Calculated properties

We ran r2SCAN+rVV10 on layered hexagonal (held flat) Al0.75Sc0.25N with Mg on 6.25% of the cation sites and compensating vacancies on 2.08% of the N sites (stress-free, one quasi-random Al33Sc12Mg3N47 cell) and found that its cell volume normalized per cation site is 21.49 Å3 and its unit-cell c/a ratio is 1.246.
When Lu-doped wurtzite GaN with Lu on 33.3% of cation sites (zero pressure, one Ga32Lu16N48 SQS) is calculated with r2SCAN+rVV10, the cell volume normalized per cation site is 25.69 Å3, the unit-cell c/a ratio is 1.567 and the internal parameter u averaged over the cell is 0.3875.
We ran r2SCAN+rVV10 on Hf0.5Zr0.5O2:Co (Pca2₁, 3.12% cation-site substitution, 1.56% of O sites vacant for charge balance) (zero external stress, one special quasi-random Zr16Hf15CoO63 cell, domain-wall-free switching with interchange of the spacer and polar layers) and found that its V‡ per cation site is 33.55 Å3 and its calculated band gap E_g (at the transition state) is 2.3 eV.
We ran r2SCAN+rVV10 on Ce-doped Pbcn HfO2 (6.25 cat.% Ce) (coherent with the (001) plane of the polar phase at 0% biaxial strain, in its own most stable orientation, one SQS supercell (Hf30Ce2O64)) and found that its cell volume normalized per cation site is 37.18 Å3 and its σ_in-plane, mean (+ tensile, − compressive) is 4.6 GPa.